r²SCAN+rVV10 run on La-Nb co-doped Pbcn HfO₂ (6.25 cat.% La, 6.25 cat.% Nb), on a (001) polar-phase template at -2% epitaxial strain, in its own energetically favored orientation, one Hf₂₈La₂Nb₂O₆₄ quasirandom configuration finished: ECN of La = 6.7, mean interatomic distance from La to its bonded neighbors = 2.394 Å, ECN of Hf = 5.8, mean interatomic distance from Hf to its bonded neighbors = 2.081 Å, ECN of Nb = 5.6, mean interatomic distance from Nb to its bonded neighbors = 1.998 Å
r²SCAN+rVV10 run on La-doped monoclinic HfO₂ (P21/c) with La on 6.25% of cation sites and charge-compensating vacancies on 1.56% of O sites, on a (001) polar-phase template at 0% epitaxial strain, in its own energetically favored orientation, one Hf₃₀La₂O₆₃ quasirandom configuration finished: ECN of La = 6.1, mean interatomic distance from La to its bonded neighbors = 2.357 Å, ECN of Hf = 6.6, mean interatomic distance from Hf to its bonded neighbors = 2.125 Å, ECN of O = 3.3, mean interatomic distance from O to its bonded neighbors = 2.131 Å
r²SCAN+rVV10 run on perovskite BaTiO3 with 4 La for Ba and 4 Al for Ti in 8 formula units, one quasi-random cell, stress-free, space group Cc (remark: not checked against measurements) finished: ECoN(La) = 11.7, greatest distance of any La atom from its ideal site = 0.11 Å, ⟨Ti–X⟩ bond length = 1.952 Å, minimum Ti bond distance d_min = 1.934 Å, ECoN(Ti) = 6, greatest distance of any Ti atom from its ideal site = 0.02 Å
r²SCAN+rVV10 run on lanthanum–silicon co-doped tetragonal HfO₂ (P42/nmc), on 12.5% and 6.25% of cation sites respectively, with 3.12% of O sites vacant as compensation, stress-free, Hf₂₆La₄Si₂O₆₂ SQS supercell, one configuration (remark: the tetragonal cell is distorted, and is tetragonal only on average) finished: ECN of La = 7.6, mean interatomic distance from La to its bonded neighbors = 2.431 Å, ECN of Hf = 6.6, mean interatomic distance from Hf to its bonded neighbors = 2.139 Å, ECN of Si = 4.1, mean interatomic distance from Si to its bonded neighbors = 1.657 Å
r²SCAN+rVV10 run on polar o-HfO₂ with 12.5% of the cations replaced by La, placed by filling adjacent cation planes normal to its b axis in turn, and 3.12% of the O sites vacant for compensation, Hf₂₈La₄O₆₂ periodic cell, no epitaxial constraint, relaxed lattice finished: ECN of La = 6.8, mean interatomic distance from La to its bonded neighbors = 2.392 Å, ECN of Hf = 6.5, mean interatomic distance from Hf to its bonded neighbors = 2.130 Å, ECN of O = 3.3, mean interatomic distance from O to its bonded neighbors = 2.143 Å